Task: estimate the r2SCAN+rVV10 result for the reaction Hf-O + NH3 → Hf-NH2 + H-O of one molecule with one Hf-O bond in Hf₂Si₂O₅N₂ in non-crystalline form (at one 2.24 Å bond picked for a low transition state, with the attacked Hf bonded to 6 O, and the leaving O to 1 Si and 2 Hf at angles of 98° and 142° to the bond, with the molecule beside it, before it reacts) (remark: a learned potential made the glass; other bonds change too).
Answer: leaving-group distance d(Hf–O_lg) at the attacked Hf 2.80 Å, distance between the attacked Hf and the N of the molecule 2.97 Å, r(N_mol···H_transferred) 1.05 Å and leaving O–transferred H separation 1.67 Å